Simulation summary

With rev-vdW-DF2, we obtain for the reaction TaI5(g) + 7/3 [AlI3]2(g) + 7 H2(g) → Al3Ta(s) + 5/3 AlI3(g) + 14 HI(g) (remark: this method missed its lab check, putting depositions too far uphill) a reaction energy (electronic) of 12.60 eV, a Gibbs reaction energy at 200 °C, all gases at 1 bar each of 8.23 eV, a Gibbs reaction energy at 300 °C, all gases at 1 bar each of 7.43 eV and a Gibbs reaction energy at 400 °C, all gases at 1 bar each of 6.64 eV. With rev-vdW-DF2, we obtain for the reaction MoO2F2(g) + SiH(CH3)3(g) → Mo(s) + SiF2(g) + 2 CO(g) + 7/2 H2(g) + CH3(g) (remark: this method missed its lab check, putting depositions too far uphill) a reaction energy (electronic) of 6.61 eV, a Gibbs reaction energy at 200 °C, all gases at 1 bar each of 2.32 eV, a Gibbs reaction energy at 300 °C, all gases at 1 bar each of 1.59 eV and a Gibbs reaction energy at 400 °C, all gases at 1 bar each of 0.86 eV. Calculations on the reaction 1/2 [IrCl3]2(g) + 3/4 Si2H6(g) → Ir(s) + 3/2 SiCl2(g) + 9/4 H2(g) with RPBE//rev-vdW-DF2 (remark: this method missed its lab check, putting depositions too far uphill) yield a reaction energy (electronic) of -2.04 eV, a Gibbs reaction energy at 200 °C, all gases at 1 bar each of -3.72 eV, a Gibbs reaction energy at 300 °C, all gases at 1 bar each of -4.03 eV and a Gibbs reaction energy at 400 °C, all gases at 1 bar each of -4.34 eV. Calculations on the reaction 5 TaF5(g) + 25/4 N2H4(g) → Ta5N6(s) + 13/4 N2(g) + 25 HF(g) with r2SCAN+rVV10//rev-vdW-DF2 (remark: this method missed its lab check, putting depositions too far uphill) yield a reaction energy (electronic) of 12.63 eV, a Gibbs reaction energy at 200 °C, all gases at 1 bar each of 1.08 eV, a Gibbs reaction energy at 300 °C, all gases at 1 bar each of -1.02 eV and a Gibbs reaction energy at 400 °C, all gases at 1 bar each of -3.16 eV. Calculations on the reaction 4 Al(CH3)3(g) + RhCl3(g) → RhAl(s) + 3 Al(CH3)2Cl(g) + 6 CH3(g) with RPBE//rev-vdW-DF2 (remark: this method missed its lab check, putting depositions too far uphill) yield a reaction energy (electronic) of 2.21 eV, a Gibbs reaction energy at 200 °C, all gases at 1 bar each of -0.65 eV, a Gibbs reaction energy at 300 °C, all gases at 1 bar each of -1.15 eV and a Gibbs reaction energy at 400 °C, all gases at 1 bar each of -1.64 eV. Calculations on the reaction 3 Rh(CH2CHCH2)3(g) + 4 SiH3N(CH3)2(g) → Rh3Si4(s) + 9 CH3CHCH2(g) + 4 CH3NCH2(g) + 7/2 H2(g) with rev-vdW-DF2 (remark: this method missed its lab check, putting depositions too far uphill) yield a reaction energy (electronic) of -5.53 eV, a Gibbs reaction energy at 200 °C, all gases at 1 bar each of -12.90 eV, a Gibbs reaction energy at 300 °C, all gases at 1 bar each of -14.37 eV and a Gibbs reaction energy at 400 °C, all gases at 1 bar each of -15.83 eV. Calculations on the reaction ScCp2Cl(g) + 4 AlH3(N(CH3)3)(g) → Al3Sc(s) + AlCl(g) + 2 CpH(g) + 4 N(CH3)3(g) + 5 H2(g) with RPBE//rev-vdW-DF2 (remark: this method missed its lab check, putting depositions too far uphill) yield a reaction energy (electronic) of 1.61 eV, a Gibbs reaction energy at 200 °C, all gases at 1 bar each of -2.80 eV, a Gibbs reaction energy at 300 °C, all gases at 1 bar each of -3.68 eV and a Gibbs reaction energy at 400 °C, all gases at 1 bar each of -4.55 eV. Calculations on the reaction Ni(Me-amd)2(g) + 2/3 Si3H8(g) → NiSi2(s) + 2 HMe-amd(g) + 5/3 H2(g) (HMe-amd: N,N'-dimethylacetamidine, Me-amd: N,N'-dimethylacetamidinate) with RPBE//rev-vdW-DF2 (remark: this method missed its lab check, putting depositions too far uphill) yield a reaction energy (electronic) of -2.54 eV, a Gibbs reaction energy at 200 °C, all gases at 1 bar each of -3.43 eV, a Gibbs reaction energy at 300 °C, all gases at 1 bar each of -3.64 eV and a Gibbs reaction energy at 400 °C, all gases at 1 bar each of -3.84 eV.